Computed values

SnZrS4 (space group No. 74) was studied in PBE, where its lowest ω_opt(Γ) (< 0 if imaginary) equals 10.11 1/cm.
Within LDA, AlBNAs (space group No. 187) is found to have a lowest ω_opt(Γ) (< 0 if imaginary) of 47.03 1/cm.
cubic Ag2O (space group Pn-3m) was studied in SevenNet-0 (machine-learned potential), where its lowest ω_opt(Γ) (< 0 if imaginary) equals 37.81 1/cm.
orthorhombic Ca2Si (space group Pnma) was studied in PBE+D3(BJ), where its lowest ω_opt(Γ) (< 0 if imaginary) equals 96.91 1/cm.
Na3Cl2Br (space group No. 139) (under biaxial strain of +3% in the (110) plane, other dimensions fixed) was studied in PBEsol, where its lowest ω_opt(Γ) (< 0 if imaginary) equals 57.12 1/cm, its mean clamped-ion dielectric constant equals 2.634 and its mean long-wavelength refractive index equals 1.623.
Within PET-OMat-S (machine-learned potential), PbSi4C5 (space group No. 160) is found to have a lowest ω_opt(Γ) (< 0 if imaginary) of 73.34 1/cm.
WMoS2Te2 (space group No. 187) (under biaxial strain of +1.5% in the (0001) plane, other dimensions fixed) was studied in PBE+D3(BJ), where its lowest ω_opt(Γ) (< 0 if imaginary) equals 28.60 1/cm.
MoWS4 (space group No. 187) (under biaxial strain of +1% in the (0001) plane) was studied in GFN1-xTB (tight binding) (remark: doubtful: it relaxed to a cell whose proportions differ from the given one's by over 8%), where its lowest ω_opt(Γ) (< 0 if imaginary) equals 22.86 1/cm.
SnSi4C5 (space group No. 156) was studied in GFN1-xTB (tight binding), where its lowest ω_opt(Γ) (< 0 if imaginary) equals 88.05 1/cm.
Hg5S3Se2 (space group R3m) was studied in LDA, where its lowest ω_opt(Γ) (< 0 if imaginary) equals 16.68 1/cm.
Within PBEsol, ZrHfN2 (space group No. 123) is found to have a lowest ω_opt(Γ) (< 0 if imaginary) of 177.4 1/cm.
Within LDA, Cs2InBiF6 (space group Fm-3m) is found to have a lowest ω_opt(Γ) (< 0 if imaginary) of -89.32 1/cm.
diarsenic triselenide (space group No. 12) (under biaxial strain of -2% in the (100) plane) was studied in PBE+D3(BJ), where its lowest ω_opt(Γ) (< 0 if imaginary) equals 57.02 1/cm.
Cd2SeTe (space group P3m1) (-1% biaxial strain in the (11-20) plane) was studied in Stillinger-Weber (force field), where its lowest ω_opt(Γ) (< 0 if imaginary) equals 62.62 1/cm.
tetragonal hafnium(IV) oxide (external pressure of 12 GPa) was studied in PBEsol, where its lowest ω_opt(Γ) (< 0 if imaginary) equals 115.6 1/cm.
Sc2CdO4 (space group No. 227) (in the CdIn2O4 lattice) was studied in MACE-MPA-0 (machine-learned potential), where its lowest ω_opt(Γ) (< 0 if imaginary) equals 101.8 1/cm.